compound & case & method & remark & oxygen-17 quadrupolar coupling C_Q [MHz] \\
\hline
amorphous InGaZnO4 & O atom (bonded to 1 Ga and 2 Zn at 1.83 to 1.92 Å), defect-free, quenched sample 3 & LAK on r²SCAN geometries & such values missed their lab check; a learned potential made the glass & 5.50 \\